Calculated properties

Calculations on neutral magnesium on the lanthanum site in MgLaRh4 (space group #216) (24-atom supercell, elemental reference states) with SCAN+rVV10 (remark: doubtful: it includes the strain energy of another functional's geometry) yield a formation energy of 1.4 eV.
Calculations on neutral carbon at an interstitial site in filled β-Mn-type Mo3Ni2N (24-atom supercell, elemental reference states) with r2SCAN+rVV10 (remark: doubtful: it includes the strain energy of another functional's geometry) yield a formation energy of 1.8 eV.
Calculations on a neutral Al-on-P antisite in SrAl2P2 (space group P63/mmc) (40-atom cell, from the pure elements) with PBEsol yield a formation energy of 3.4 eV.
With PET-OMat-S (machine-learned potential), we obtain for a neutral Se vacancy in Pb7S5Se2 (space group P-1) (28-atom cell, from the pure elements) a formation energy of 2.2 eV.
Calculations on a neutral sulfur monovacancy (site 1 of 3) in TiSn3S7Se (space group #160) (24-atom supercell, elemental reference states) with HSE06 (remark: doubtful: it includes the strain energy of another functional's geometry) yield a formation energy of 1.1 eV.
Calculations on a neutral oxygen monovacancy in rhombohedral perovskite KNbO3 (35-atom supercell, elemental reference states) with PBEsol yield a formation energy of 4.7 eV.
With PET-MAD-S 1.6+D3(BJ) (machine-learned potential), we obtain for a neutral mercury monovacancy (site 1 of 2) in MgHgSe2 (space group #1) (32-atom supercell, elemental reference states) a formation energy of 1.8 eV.
Calculations on a neutral Rb vacancy (site 2 of 2) in Rb4KI5 (space group Immm) (30-atom cell, from the pure elements) with r²SCAN yield a formation energy of 4.8 eV.
Calculations on a neutral Mo-on-Ta antisite in TaMo7 (space group P4/mmm) (32-atom cell, Ta-rich) with PBEsol yield a formation energy of 0.6 eV.
With LDA, we obtain for neutral hydrogen at an interstitial site in Ba6S5Te (space group #12) (36-atom supercell, elemental reference states) (remark: doubtful: it includes the strain energy of another functional's geometry) a formation energy of 1.3 eV.
With PBEsol, we obtain for a neutral B-on-Al antisite (site 1 of 5) in Al5BN3As3 (space group P3m1) (48-atom cell, from the pure elements) a formation energy of 3.1 eV.
Calculations on neutral zinc on the magnesium site in Sr2MgZnBi4 (space group #5) (32-atom supercell, elemental reference states) with PET-OMat-S+D3(BJ) (machine-learned potential) yield a formation energy of 0.7 eV.
Calculations on a neutral iron monovacancy in Ca3FeN3 (space group #176) (28-atom supercell, elemental reference states) with r²SCAN (remark: doubtful) yield a formation energy of 4.0 eV.
Calculations on a neutral aluminum monovacancy in HfPd8Al2 (space group #71) (33-atom supercell, elemental reference states) with PET-OMAD-S (machine-learned potential) yield a formation energy of 3.6 eV.
Calculations on a neutral N vacancy (site 4 of 4) in Y6ScGaN8 (space group R-3m) (48-atom cell, from the pure elements) with PBEsol yield a formation energy of 3.3 eV.
With LDA, we obtain for a neutral H interstitial in ScRu6P4 (space group P-6m2) (33-atom cell, from the pure elements) (remark: doubtful: it includes the strain energy of another functional's geometry) a formation energy of -0.1 eV.